DFT results

HfSe2, Te substituting for Se (Te_{Se}) in a sheet, 1 of 32 replaced; r2SCAN meta-GGA; CBM depth below vacuum: 4.91 eV
Hf2SnSb3 [P-4m2], neutral Sb vacancy (5-fold site), 24-atom cell; r2SCAN-L; DOS within ~0.4 eV of EF: 0.360 states/eV per atom
HfTa2WC4 [R3m]; r2SCAN meta-GGA; a: 3.162 angstrom; c lattice constant: 62.04 angstrom
orthorhombic AgCu5 [#38], (110) face, 4.4 Å thick film; r2SCAN meta-GGA; DOS within ~0.2 eV of EF: 0.283 states/eV per atom
BaPtZn [P63/mmc], neutral Ba vacancy, 24-atom cell; r2SCAN+SOC (remark: doubtful); DOS within ~0.4 eV of EF: 0.311 states/eV per atom
tetragonal MgTa4Rh5 [#123], (110) face, 8.2 Å thick film; HSE06 hybrid DFT; theoretical band gap: 0.00 eV
Heusler ZrNi2Ga [#225], (110) face, 6.4 Å thick film; r2SCAN meta-GGA; work function Φ: 3.86 eV
Cs2MoF6 [P-3m1], K substituting for Cs, 1 in 6; revPBE0; total magnetization of the cell: 6 μ_B; maximum local spin moment: 1.274 μ_B
cubic ZrCd3 [#221]; r2SCAN meta-GGA; a: 4.387 angstrom; density ρ: 8.428 g/cm^3; mean nearest-neighbor separation: 3.102 angstrom; shortest interatomic contact: 3.102 angstrom
tetragonal Fe5Pt4Pd [#123]; PET-OMat-S (machine-learned potential); volume per atom: 13.9 Å^3/atom
tetragonal Pd7InGe2 [#139], (100) face, 8.0 Å thick film; HSE06 hybrid DFT; work function Φ: 4.56 eV
tetragonal Sn6SiO8 [#119], Pt substituting for Sn (Pt_{Sn}), 1 of 12 replaced; r2SCAN meta-GGA; substitution energy E_sub: 3.82 eV
Nb5Te4 [I4/m]; DFT (PBEsol); DOS within ~0.2 eV of EF: 0.594 states/eV per atom
tetragonal LaRuIrP2 [#129]; DFT (PBEsol); C33: 284.6 GPa; C44: 90.37 GPa; Poisson's ratio (Hill): 0.285; polycrystalline longitudinal sound velocity: 5.570 km/s; polycrystalline shear wave velocity: 3.054 km/s; Debye temperature from elastic constants: 397.6 K
orthorhombic BaAl2S4 [#66]; vdW-DF2; direction-averaged hole mass mh (harmonic mean): 0.864 m_0
monoclinic Zr2AlN [#12]; r2SCAN meta-GGA; volume per atom: 16.4 Å^3/atom
orthorhombic ZrHf2Se [#63]; DFT (PBEsol); bulk elastic modulus: 130 GPa
Fr2MgH4 [I4/mmm], neutral Mg vacancy, 63-atom cell; r2SCAN+D3(BJ) (remark: doubtful: the cell's symmetry or starting geometry may have kept it from a lower structure); total magnetization of the cell: 2 μ_B; maximum local spin moment: 0.345 μ_B
tetragonal ZrPt5Zn4 [#123]; DFT (PBEsol) (remark: without LO-TO splitting); highest Γ-point phonon frequency: 220 cm^-1
monoclinic ZrGe3O8 [#3]; DFT (PBEsol); Debye temperature from elastic constants: 551.5 K
monoclinic Na3LiMn2Br4Cl4 [#6]; r2SCAN meta-GGA (remark: doubtful); direction-averaged hole mass mh (harmonic mean): 1.902 m_0
BaAgI3 [C2/m], (001) surface, 5.1 Å film; r2SCAN meta-GGA; valence band maximum below the vacuum level: 6.12 eV
monoclinic Sc4SiAsS2 [#10], neutral As-on-S antisite defect (As_{S}) (site 2 of 2), relative to the pure elements, supercell of 32 atoms; r2SCAN meta-GGA; E_form: 1.18 eV
cubic Nb6WAl [#200], neutral W vacancy (V_{W}), relative to the pure elements, supercell of 32 atoms; r2SCAN meta-GGA; E_form: 2.96 eV
orthorhombic Zr4Pd2Bi5Sb [#42]; PET-OMat-S (machine-learned potential); bulk elastic modulus: 91 GPa
tetragonal CuCo2Te4 [#141], P substituting for Te (P_{Te}), 1 of 16 replaced; r2SCAN+SOC; DOS within ~0.4 eV of EF: 0.357 states/eV per atom
post-perovskite MgGeO3, Pt substituting for Ge (Pt_{Ge}), 1 of 6 replaced; HSE06 hybrid DFT; a: 2.840 angstrom; lattice parameter b: 9.387 angstrom; c lattice constant: 6.973 angstrom; ⟨dNN⟩ (dopant site, 6-fold coordination): 1.996 angstrom; volumetric strain based on volume per atom: 2.499 %
monoclinic Bi2Sb2Ga2Te9 [#12], 2D slab, 2-layer slab; r2SCAN+rVV10; cleavage energy: 0.31 J/m^2
monoclinic La3SnO3 [#12], Bi substituting for Sn (Bi_{Sn}), 1 of 4 replaced; HSE06 hybrid DFT; substitution energy E_sub: -0.99 eV
tetragonal Hf2Ge [#140], Sb substituting for Ge (Sb_{Ge}), 1 of 8 replaced; DFT (PBEsol); substitution energy E_sub: 0.86 eV
hexagonal TiCoSi [#189], Ag substituting for Si (Ag_{Si}) (next to 3 Co and 6 Ti), 1 of 9 replaced; PET-OMat-S (machine-learned potential); substitution energy E_sub: 3.47 eV
tetragonal TlGaSe2 [#140], (100) face, 11.9 Å thick film; DFT (PBEsol); γ_surf: 0.20 J/m^2